First-principles data

Task: estimate the r2SCAN result for a neutral Te vacancy (V_{Te}) (site 1 of 2) in ordered Cd₀.₈Hg₀.₂S₀.₆Te₀.₄ in Cm (30-site supercell).
Answer: mean outward shift of the defect site's first shell of neighbours -0.419 Å and largest shift of a host atom 0.707 Å

Q: What does HSE06 give for Au at the Ni position (Au_{Ni}) in HfCoNiSi₃ in R3m (on 1 of 4 sublattice sites)?
A: The substitution energy is 1.0 eV.

Q: What does r2SCAN give for neutral C at an interstitial site (Cᵢ) in Nb₂MoSi₂ in P4/mbm (30-site supercell)?
A: The largest shift of a host atom is 0.206 Å.

Q: What does SevenNet-0 (machine-learned potential) give for Lu at the Ta position (Lu_{Ta}) in TaMoN in P4/nmm (on 1 of 8 sublattice sites)?
A: The substitution energy is -1.0 eV.